Computed values

transition-state theory on HSE06-D3(BJ)//r2SCAN+rVV10 gives HfCl4 adsorbed on a full inhibitor layer of butyltrihydroxysilane (bound by Si(nBu)(OH)3 + H* → SiC4H11O2* + H2O; 2.8 per nm²) on a-SiO2 (4.1 OH/nm²) (in-plane cell area 1.45 nm², pressure of the gas 10 Pa) (remark: not checked against measurements; one patch of a glass that a learned potential made; the slab has a lower form; with estimated vibrations) a common logarithm of the fraction of sites occupied by the intact molecule at equilibrium at 250 °C, disregarding reactions of 0.0.